* Sc3Te4 (Pbam): r2SCAN meta-GGA N(E) within ~0.4 eV of EF 0.382 states/eV per atom
* CsCl-type CoSi (Pm3̄m, No. 221), substitutional Au impurity at the Co site (Au_Co), 12.5% Au-doped: mBEEF N(E) within ~0.4 eV of EF 0.509 states/eV per atom, degree of spin polarisation around EF -52.28 %, total magnetic moment per cell 4.913 μB, maximum site-projected spin moment 0.904 μB
* Pd₂CuPt₃Rh₃Ti₃ (P1̄, No. 2): HISS+SOC N(E) within ~0.4 eV of EF 0.354 states/eV per atom, TiRhPtPd–TiRhPtCu mixing energy (Pmmm endmembers as reference) -2.663 meV atom⁻¹
* SnCuAgTe₃ (P2₁/m, No. 11): r2SCAN meta-GGA N(E) within ~0.4 eV of EF 0.427 states/eV per atom